Simulation summary

[PBEsol] BaIn (Cmcm): atomic volume = 34.3 A^3/atom
[rev-vdW-DF2] Sb3Se4 (C2/m), sheet, 1 monolayer (remark: doubtful: it relaxed to a cell whose proportions differ from the given one's by over 8%): formation energy from the elements = -0.15 eV per atom
[HSE12s] Co6Fe5Si (Immm), (001) surface plane, 17.7 Å slab: density of states N(E) averaged over approximately EF ± 0.2 eV = 0.148 states/eV per atom, electron spin polarization in an energy window around EF = 68.34 %, largest atomic spin magnetic moment = 3.543 μ_B
[HSE06] ZnCd5S2Se4 (Cm), neutral vacant sulfur site (site 1 of 2), relative to the pure elements, supercell of 36 atoms (remark: doubtful: it includes the strain energy of another functional's geometry): defect formation energy = 3.00 eV
[PBEsol] NbCu3S2Te2 (Cmm2), neutral vacant niobium site, cell size N_atoms = 32 (remark: doubtful: the moment doesn't fit the electron count, so bands are partly filled on this k-mesh): calculated widest gap in the density of states around EF = 0.601 eV, calculated energy separation between the highest filled and lowest empty states = 0.000 eV
[HISS] TaNiSr2O6 (I4/m), sodium-for-strontium substitution, 1/8 substitution: M_tot per cell = 3 μ_B, largest atomic spin magnetic moment = 0.847 μ_B
[HSEsol] CaScPt2Al (I-4m2), (100) surface, 10.4 Å film (remark: doubtful: it includes the strain energy of another functional's geometry): surface energy per unit area = 1.25 J/m^2
[rev-vdW-DF2] AgPdZr (I4mm), (100) surface plane, 8.7 Å slab: density of states N(E) averaged over approximately EF ± 0.2 eV = 0.939 states/eV per atom